Calculations on interstitial Fe (Feᵢ) in monoclinic HfO₂ (N↑ − N↓ equivalent to 2 μB at q = 0 and 1 μB at q = -1) with r2SCAN (remark: the host also self-traps holes; such values missed their lab check) yield a spectral width of the emission at T = 0 K (h⁺ capture, initial q = -1) of 0.40 eV. With r2SCAN, we obtain for substitutional Cr on the Al site (CrAl) in w-AlN (N↑ − N↓ equivalent to 2 μB at q = +1 and 3 μB at q = 0) (remark: such values missed their lab check) a photoluminescence linewidth at 0 K for recombination of a conduction-band electron with the defect in charge state +1 of 0.61 eV and a spectral width of the emission at T = 0 K (h⁺ capture, initial q = 0) of 0.58 eV. Calculations on Zn on Si's site in 4H-SiC in P63mc (on the hexagonal site of Si, net spin 2 μB at charge 0 and 1 μB at charge -1, in a metastable form at charge 0 and -1) with r2SCAN (remark: the spin is unsure; such values missed their lab check) yield a photoluminescence linewidth at 0 K for recombination of a conduction-band electron with the defect in charge state 0 of 0.26 eV. Calculations on an O–vacancy defect pair (ON–VN) in wurtzite GaN in P6₃mc (M_tot = 0 μ_B at q = +2, M_tot = 1 μ_B at q = +1, metastable state at q = +2) with r2SCAN (remark: the pair isn't bound at some charges; such values missed their lab check) yield a spectral width of the emission at T = 0 K (h⁺ capture, initial q = +1) of 0.39 eV. With DD-r2SCAN, we obtain for substitutional Sb on the Hf site (SbHf) in HfZrO₄ in Pc (N↑ − N↓ equivalent to 0 μB at q = +1 and 1 μB at q = 0) (remark: one charge is never the lowest (negative U); the host also self-traps holes; such values missed their lab check) a spectral width of the emission at T = 0 K (h⁺ capture, initial q = 0) of 0.57 eV. Calculations on substitutional As on the Al site (AsAl) in alpha-Al₂O₃ in R3̄c (N↑ − N↓ equivalent to 0 μB at q = 0 and 1 μB at q = -1) with r2SCAN (remark: such values missed their lab check) yield a spectral width of the emission at T = 0 K (h⁺ capture, initial q = -1) of 0.61 eV. Calculations on a N–vacancy defect pair (NO–VGa) in beta-Ga₂O₃ (Ga site with 4 O neighbours at a mean 1.84 Å and O site with 3 Ga neighbours at a mean 1.87 Å, magnetic moment 0 μ_B at q = +2 and 1 μ_B at q = +1) with DD-r2SCAN (remark: one charge is never the lowest (negative U); the same atoms are lower as another defect; it has rearranged away from the named sites; the host also self-traps holes; such values missed their lab check) yield a spectral width of the emission at T = 0 K (h⁺ capture, initial q = +1) of 0.65 eV. Calculations on substitutional Tc on the Si site (TcSi) in quartz (SiO₂) in P3₂21 (N↑ − N↓ equivalent to 2 μB at q = +1 and 1 μB at q = 0) with HISS (remark: the spin is unsure; such values missed their lab check) yield a photoluminescence linewidth at 0 K for recombination of a conduction-band electron with the defect in charge state +1 of 0.59 eV and a spectral width of the emission at T = 0 K (h⁺ capture, initial q = 0) of 0.62 eV. With r2SCAN, we obtain for substitutional C on the O site (CO) in monoclinic ZrO₂ in P2₁/c (oxygen site having 4 zirconium neighbours, mean distance 2.21 Å, excess of spin-up over spin-down worth 1 μB at charge -1 and 0 μB at charge -2) (remark: one charge is never the lowest (negative U); the host also self-traps holes; such values missed their lab check) a spectral width of the emission at T = 0 K (h⁺ capture, initial q = -2) of 0.50 eV.